Simulation summary

bare monoclinic-phase HfO₂ (001) substrate, Ti atom (in Cl3Ti; bonded to 3 Cl, and to 2 O of the surface) of reacted TiCl4 (split into Cl3Ti (on Hf and O) and Cl (on Hf)), surface coverage 0.95 nm⁻² by r2SCAN+rVV10 (remark: the surface is metastable, as it has a lower form; other products may be lower) → minimum Ti–Cl bond length 2.19 Å, length of the longest titanium–chlorine bond 2.75 Å, minimum Ti–O bond distance to the substrate 1.76 Å, longest Ti–O bond length to the surface 1.82 Å, z coordinate relative to the highest non-hydrogen atom of the slab without adsorbate 1.1 Å
pristine Rh(111), Ti atom (in Cl3Ti; bonded to 3 Cl, and to 3 Rh of the surface) of the adsorbed product of the step TiCl4 → TiCl3* + Cl*, surface coverage 1.01 nm⁻² by r2SCAN+rVV10 (remark: the product may have lower forms) → minimum Ti–Cl bond length 2.22 Å, length of the longest titanium–chlorine bond 2.33 Å, minimum Ti–Rh bond distance to the substrate 2.27 Å, longest Ti–Rh bond length to the surface 2.87 Å, z coordinate relative to the highest non-hydrogen atom of the slab without adsorbate 2.1 Å